Computed values

* Ni2Zn2Ge, (10-10) film, about 14 Å thick (on the ordered crystal's own axes), with Co for the outermost Ni: GGA-PBEsol average nearest-neighbor distance 2.376 Å, thickness excluding van der Waals radii 12.27 Å, separation between a replacement atom and the closest atom in the rest of the thin film 2.232 Å
* CuSn2GaO4 (space group C2/m), (100) surface, 5.6 Å film: r2SCAN+D3(BJ)-ATM ionization potential 4.57 eV
* monoclinic SnGeSb4Te8 (space group Pm), neutral antimony vacancy (V_Sb) (site 3 of 4), relative to the pure elements, supercell of 28 atoms: HSE (remark: doubtful: it includes the strain energy of another functional's geometry) ΔEf 1.11 eV
* Tl2MnSnCl6 (space group R-3), (11-20) surface, 11.1 Å film: HISS (remark: not the ground state) electron affinity χ 2.83 eV
* orthorhombic Ni3Pt3Ti2 (space group Pmmm): r²SCAN mean atomic volume 13.3 A^3/atom
* tetragonal Al5Cu4Rh(110) slab (space group P4/m), slab thickness = 9.3 Å: r2SCAN+rVV10 γ_surf 1.89 J/m²
* monoclinic Hf3S4Te2 (space group C2/m): rVV10 lowest zone-center optical phonon frequency (negative if imaginary) 46.42 1/cm
* scheelite-type YVO4 (space group I41/a), Te substituting for Y, 1 in 4: GGA-PBEsol total spin magnetic moment of the cell 1 μ_B, largest on-site spin moment 0.422 μ_B
* Nb10Mo (space group C2/m), (001) surface, 6.2 Å film: SG4 (remark: doubtful: it includes the strain energy of another functional's geometry) γ_surf 2.78 J/m²
* triclinic Mo3Zr9Hf3C13F2 (space group P1), close dopant pair: r2SCAN+SOC (remark: doubtful: it includes the strain energy of another functional's geometry) defect pairing energy (negative when pairing is favourable) 1.538 eV
* Sc3NiAl5 (space group P-62m): GGA-PBEsol bulk modulus B 97 GPa
* tetragonal Sn2Ru2Mg (space group P4/mbm): v2-sregTM electronic DOS in a window of about ±0.4 eV centered on the Fermi energy 0.416 states/eV per atom